Simulation summary

An O atom (bonded to 3 In and 1 Zn at 2.01 to 2.26 Å) in amorphous oxide with a metal composition of In:Ga:Zn = 2:3:1 (quenched sample no. 3, free of defects) was studied in DFT (r2SCAN) (remark: such values missed their lab check; a learned potential made the glass), where its nuclear quadrupole coupling constant C_Q of ¹⁷O equals -1.76 MHz and its asymmetry parameter of the nuclear quadrupole interaction equals 0.78.

An O atom (bonded to 2 Ga and 1 Zn at 1.81 to 2.04 Å) in amorphous gallium-zinc oxide (2:1 Ga:Zn) (quenched sample no. 8, free of defects) was studied in DFT (r2SCAN) (remark: such values missed their lab check; a learned potential made the glass), where its nuclear quadrupole coupling constant C_Q of ¹⁷O equals 5.17 MHz and its asymmetry parameter of the nuclear quadrupole interaction equals 0.75.

Within LAK on r²SCAN geometries, an O atom (bonded to 4 Ga; to 3 Ga without the defect; 3.07 Å from the defect) at an O vacancy (charge 0; the missing O was bonded to 3 Ga and 1 Zn; nearest metals Ga at 1.6 Å, Ga at 1.8 Å, Ga at 2.1 Å, Zn at 2.7 Å and Ga at 3.5 Å) in amorphous gallium-zinc oxide (5:1 Ga:Zn) (remark: such values missed their lab check; a learned potential made the glass; the sign means little, as η is near 1) is found to have a nuclear quadrupole coupling constant C_Q of ¹⁷O of 2.16 MHz.

Within HSE06 on r²SCAN geometries, an O atom (bonded to 2 In and 1 Zn; 3.48 Å from the defect) at interstitial H (charge +1; as a hydroxyl; nearest metals Zn at 2.4 Å, In at 2.7 Å, In at 2.7 Å, In at 2.8 Å and Zn at 2.9 Å) in amorphous oxide with a metal composition of In:Ga:Zn = 2:1:2 (remark: such values missed their lab check; a learned potential made the glass) is found to have a nuclear quadrupole coupling constant C_Q of ¹⁷O of 4.79 MHz.

An O atom (bonded to 4 In; 2.61 Å from the defect) at an O vacancy with one H 2.3 Å away (charge -1; as H on metal; the missing O was bonded to 3 In and 1 Ga; the metals nearest to the vacant site are Ga at 1.8 Å, In at 2.1 Å, In at 2.3 Å, In at 2.7 Å and Zn at 3.0 Å) in amorphous oxide with a metal composition of In:Ga:Zn = 3:1:2 was studied in DFT (r2SCAN) (remark: such values missed their lab check; a learned potential made the glass; the structure isn't a minimum in HSE06; it may ionize in a larger cell; metals trap two of the electrons, and in HSE06 such forms are almost never as stable as charge +1), where its nuclear quadrupole coupling constant C_Q of ¹⁷O equals 1.37 MHz and its asymmetry parameter of the nuclear quadrupole interaction equals 0.26.

An O atom (bonded to 1 In and 3 Zn; 3.18 Å from the defect) at an O vacancy holding one H (charge +1; as H on metal; the missing O was bonded to 2 In and 1 Zn; nearest metals Zn at 1.9 Å, In at 2.2 Å, In at 2.6 Å, Zn at 2.7 Å and In at 3.3 Å) in amorphous indium-zinc oxide (5:1 In:Zn) was studied in LAK on r²SCAN geometries (remark: such values missed their lab check; a learned potential made the glass; includes a lasting rearrangement of the glass), where its nuclear quadrupole coupling constant C_Q of ¹⁷O equals 0.43 MHz.

Within DFT (r2SCAN), an O atom (bonded to 1 Ga and 2 Zn; 1.75 Å from the defect) at an O vacancy holding two H (charge +2; as one H on metal and a hydroxyl; the missing O was bonded to 2 Ga and 1 Zn; nearest metals Ga at 1.7 Å, Zn at 2.1 Å, Ga at 2.9 Å, Ga at 3.1 Å and Zn at 3.3 Å) in amorphous In-Ga-Zn oxide (In:Ga:Zn = 1:2:1) (remark: such values missed their lab check; a learned potential made the glass; includes a lasting rearrangement of the glass; the sign means little, as η is near 1) is found to have a nuclear quadrupole coupling constant C_Q of ¹⁷O of -3.58 MHz and an asymmetry parameter of the nuclear quadrupole interaction of 0.94.

An O atom (of a hydroxyl; neighbours Zn at 2.20 Å (which has 5 O), In at 2.25 Å (6 O), In at 2.32 Å (5 O), In at 2.46 Å (6 O); H at 0.975 Å; 0.98 Å from the defect) at interstitial H (charge +1; as a hydroxyl; nearest metals Zn at 2.6 Å, In at 2.6 Å, In at 2.7 Å, In at 2.7 Å and In at 2.8 Å) in amorphous In-Ga-Zn oxide (In:Ga:Zn = 5:1:3) was studied in HSE06 on r²SCAN geometries (remark: such values missed their lab check; a learned potential made the glass), where its nuclear quadrupole coupling constant C_Q of ¹⁷O equals -5.58 MHz and its asymmetry parameter of the nuclear quadrupole interaction equals 0.25.

An O atom (bonded to 1 In and 3 Zn at 1.95 to 2.16 Å) in amorphous In-Zn oxide (In:Zn = 1:2) (defect-free, quenched sample 6) was studied in HSE06 on r²SCAN geometries (remark: such values missed their lab check; a learned potential made the glass), where its nuclear quadrupole coupling constant C_Q of ¹⁷O equals 2.33 MHz.

An O atom (bonded to 3 In; 3.08 Å from the defect) at interstitial H (charge -1; as a hydroxyl; nearest metals Ga at 2.5 Å, In at 2.6 Å, In at 2.6 Å, Ga at 2.6 Å and In at 3.1 Å) in amorphous oxide with a metal composition of In:Ga:Zn = 3:1:1 was studied in DFT (r2SCAN) (remark: such values missed their lab check; a learned potential made the glass; metals trap two of the electrons, and in HSE06 such forms are almost never as stable as charge +1), where its nuclear quadrupole coupling constant C_Q of ¹⁷O equals 4.47 MHz and its asymmetry parameter of the nuclear quadrupole interaction equals 0.53.

Within HSE06 on r²SCAN geometries, an O atom (bonded to 3 In; 3.11 Å from the defect) at an O vacancy with one H 3.3 Å away (charge -1; as H on metal; the missing O was bonded to 3 In; the metals nearest to the vacant site are In at 1.4 Å, In at 1.9 Å, In at 2.3 Å, In at 3.1 Å and In at 3.8 Å) in amorphous In2O3 (remark: such values missed their lab check; a learned potential made the glass; metals trap two of the electrons, and in HSE06 such forms are almost never as stable as charge +1) is found to have a nuclear quadrupole coupling constant C_Q of ¹⁷O of 5.54 MHz.

An O atom (bonded to 2 In, 1 Ga and 1 Zn at 2.04 to 2.33 Å) in amorphous oxide with a metal composition of In:Ga:Zn = 1:4:1 (quenched sample no. 7, free of defects) was studied in DFT (r2SCAN) (remark: such values missed their lab check; a learned potential made the glass), where its nuclear quadrupole coupling constant C_Q of ¹⁷O equals 3.19 MHz and its asymmetry parameter of the nuclear quadrupole interaction equals 0.74.

An O atom (neighbours Ga at 1.83 Å (which has 4 O), Ga at 1.89 Å (5 O), Ga at 2.14 Å (5 O); 1.59 Å from the defect) at an O vacancy (charge +2; the missing O was bonded to 3 Ga; nearest metals Ga at 1.4 Å, Ga at 2.0 Å, Ga at 2.3 Å, Ga at 2.7 Å and Ga at 3.3 Å) in amorphous Ga2O3 was studied in DFT (r2SCAN) (remark: such values missed their lab check; a learned potential made the glass), where its nuclear quadrupole coupling constant C_Q of ¹⁷O equals 6.23 MHz and its asymmetry parameter of the nuclear quadrupole interaction equals 0.56.

An O atom (bonded to 2 In and 1 Ga; 3.66 Å from the defect) at an O vacancy (charge +2; the missing O was bonded to 1 In and 2 Ga; nearest metals Ga at 2.2 Å, Ga at 2.3 Å, In at 2.5 Å, Ga at 2.8 Å and Ga at 3.6 Å) in amorphous In-Ga oxide (In:Ga = 1:1) was studied in HSE06 on r²SCAN geometries (remark: such values missed their lab check; a learned potential made the glass), where its nuclear quadrupole coupling constant C_Q of ¹⁷O equals 5.00 MHz.

An O atom (bonded to 1 In and 3 Zn; 3.26 Å from the defect) at an O vacancy with one H 3.2 Å away (charge -1; as H on metal; the missing O was bonded to 1 In, 1 Ga and 1 Zn; the metals nearest to the vacant site are In at 1.7 Å, In at 2.0 Å, In at 2.3 Å, Zn at 2.3 Å and Zn at 3.7 Å) in amorphous oxide with a metal composition of In:Ga:Zn = 5:1:6 was studied in DFT (r2SCAN) (remark: such values missed their lab check; a learned potential made the glass; the structure isn't a minimum in HSE06; metals trap two of the electrons, and in HSE06 such forms are almost never as stable as charge +1), where its nuclear quadrupole coupling constant C_Q of ¹⁷O equals 2.24 MHz and its asymmetry parameter of the nuclear quadrupole interaction equals 0.18.

An O atom (bonded to 1 Ga and 3 Zn; to 1 Ga and 2 Zn without the defect; 3.43 Å from the defect) at an O vacancy (charge 0; the missing O was bonded to 4 Zn; nearest metals Zn at 1.7 Å, Zn at 1.8 Å, Zn at 2.0 Å, Zn at 3.1 Å and Zn at 3.3 Å) in amorphous gallium-zinc oxide (1:2 Ga:Zn) was studied in DFT (r2SCAN) (remark: such values missed their lab check; a learned potential made the glass; the sign means little, as η is near 1), where its nuclear quadrupole coupling constant C_Q of ¹⁷O equals -4.32 MHz and its asymmetry parameter of the nuclear quadrupole interaction equals 0.90.

Within DFT (r2SCAN), an O atom (bonded to 2 In and 1 Zn; 3.46 Å from the defect) at interstitial H (charge +1; as a hydroxyl; nearest metals Ga at 2.7 Å, In at 2.7 Å, In at 2.8 Å, In at 2.9 Å and In at 3.0 Å) in amorphous oxide with a metal composition of In:Ga:Zn = 4:1:1 (remark: such values missed their lab check; a learned potential made the glass; includes a lasting rearrangement of the glass) is found to have a nuclear quadrupole coupling constant C_Q of ¹⁷O of 2.96 MHz and an asymmetry parameter of the nuclear quadrupole interaction of 0.57.

Within LAK on r²SCAN geometries, an O atom (bonded to 2 In and 2 Zn; 3.76 Å from the defect) at interstitial H (charge +1; as a hydroxyl; nearest metals Zn at 2.4 Å, Zn at 2.5 Å, In at 2.6 Å, In at 2.7 Å and In at 2.7 Å) in amorphous indium-zinc oxide (1:3 In:Zn) (remark: such values missed their lab check; a learned potential made the glass) is found to have a nuclear quadrupole coupling constant C_Q of ¹⁷O of 2.41 MHz.

Within HSE06 on r²SCAN geometries, an O atom (bonded to 4 In; 2.91 Å from the defect) at interstitial H (charge +1; as a hydroxyl; nearest metals In at 2.4 Å, In at 2.4 Å, In at 2.8 Å, In at 2.9 Å and In at 2.9 Å) in amorphous indium-gallium oxide (3:1 In:Ga) (remark: such values missed their lab check; a learned potential made the glass) is found to have a nuclear quadrupole coupling constant C_Q of ¹⁷O of -2.59 MHz.

An O atom (bonded to 3 In; 2.39 Å from the defect) at interstitial H (charge -1; as H on metal; nearest metals In at 1.8 Å, In at 1.8 Å, Ga at 3.0 Å, Ga at 3.1 Å and In at 3.3 Å) in amorphous In-Ga oxide (In:Ga = 2:1) was studied in HSE06 on r²SCAN geometries (remark: such values missed their lab check; a learned potential made the glass; usually not the lowest form at this charge), where its nuclear quadrupole coupling constant C_Q of ¹⁷O equals 6.49 MHz.

An O atom (bonded to 2 Ga and 1 Zn; 3.47 Å from the defect) at interstitial H (charge -1; as H on metal; nearest metals Ga at 1.5 Å, Zn at 2.1 Å, Ga at 2.7 Å, Zn at 2.9 Å and Ga at 3.1 Å) in amorphous Ga-Zn oxide (Ga:Zn = 1:1) was studied in DFT (r2SCAN) (remark: such values missed their lab check; a learned potential made the glass; usually not the lowest form at this charge), where its nuclear quadrupole coupling constant C_Q of ¹⁷O equals 5.99 MHz and its asymmetry parameter of the nuclear quadrupole interaction equals 0.20.

Within HSE06 on r²SCAN geometries, an O atom (bonded to 4 Zn; 2.82 Å from the defect) at an O vacancy holding two H (charge 0; as two H on metals; the missing O was bonded to 2 In and 2 Zn; nearest metals Zn at 2.1 Å, Zn at 2.1 Å, In at 2.2 Å, In at 2.8 Å and Zn at 3.2 Å) in amorphous indium-zinc oxide (1:5 In:Zn) (remark: such values missed their lab check; a learned potential made the glass) is found to have a nuclear quadrupole coupling constant C_Q of ¹⁷O of -2.27 MHz.

Within DFT (r2SCAN), an O atom (neighbours Ga at 1.90 Å (which has 4 O), Ga at 1.98 Å (4 O), Ga at 2.01 Å (4 O); 1.87 Å from the defect) at an O vacancy (charge +2; the missing O was bonded to 3 Ga; nearest metals Ga at 1.8 Å, Ga at 1.9 Å, Ga at 3.3 Å, Ga at 3.5 Å and Ga at 3.6 Å) in amorphous indium-gallium oxide (1:5 In:Ga) (remark: such values missed their lab check; a learned potential made the glass; includes a lasting rearrangement of the glass) is found to have a nuclear quadrupole coupling constant C_Q of ¹⁷O of 7.53 MHz and an asymmetry parameter of the nuclear quadrupole interaction of 0.34.

An O atom (bonded to 3 In and 1 Zn at 2.07 to 2.36 Å) in amorphous oxide with a metal composition of In:Ga:Zn = 2:1:3 (quenched sample no. 3, free of defects) was studied in DFT (r2SCAN) (remark: such values missed their lab check; a learned potential made the glass), where its nuclear quadrupole coupling constant C_Q of ¹⁷O equals 2.65 MHz and its asymmetry parameter of the nuclear quadrupole interaction equals 0.56.